{"compound": "intermediate in the gas-phase ligand-exchange reaction HfCl4 + Al(CH3)3 → Hf(CH3)Cl3 + Al(CH3)2Cl", "system": "S = 0, new bonds formed and old bonds not yet broken", "method": "ωB97X-D3(BJ)", "entropy relative to the separated reactants at 298 K and 1 bar [J/(mol K)]": -185.3, "hafnium–aluminum interatomic distance for the additional bond joining the reactants [Å]": 2.76, "MBO(Hf–Al) for the additional bond between reactants 1 and 2": 0.15, "hafnium–carbon interatomic distance for the additional bond joining the reactants [Å]": 2.58, "MBO(Hf–C) for the additional bond between reactants 1 and 2": 0.39, "Σq_Hirshfeld (atoms of reactant 1) [e]": -0.14}
{"compound": "the product complex of the gas-phase ligand exchange SiF4 + Al(CH3)3 → SiF3CH3 + Al(CH3)2F", "system": "singlet", "method": "ωB97X-D3(BJ)", "entropy relative to the separated reactants at 298 K and 1 bar [J/(mol K)]": -130.6, "fluorine–aluminum interatomic distance for the additional bond joining the reactants [Å]": 2.08, "MBO(F–Al) for the additional bond between reactants 1 and 2": 0.26, "Σq_Hirshfeld (atoms of reactant 1) [e]": -0.15}
{"compound": "the product complex of the gas-phase ligand exchange Ir(hfac)(CO)2 + AlH3 → IrH(CO)2 + AlH2(hfac)", "system": "singlet; hfac: hexafluoroacetylacetonate", "method": "ωB97X-D3(BJ)", "entropy relative to the separated reactants at 298 K and 1 bar [J/(mol K)]": -143.7, "iridium–aluminum interatomic distance for the additional bond joining the reactants [Å]": 2.37, "MBO(Ir–Al) for the additional bond between reactants 1 and 2": 0.92, "iridium–hydrogen interatomic distance for the additional bond joining the reactants [Å]": 1.66, "MBO(Ir–H) for the additional bond between reactants 1 and 2": 0.65, "Σq_Hirshfeld (atoms of reactant 1) [e]": -0.11}
{"compound": "entrance-channel complex of the gas-phase MoO2F2 + H → MoO2F + HF abstraction", "system": "multiplicity: doublet", "method": "ωB97X-D3(BJ)", "entropy relative to the separated reactants at 298 K and 1 bar [J/(mol K)]": -58.8, "Σq_Hirshfeld (atoms of reactant 1) [e]": -0.03, "net spin population on the first reactant fragment": 0.04}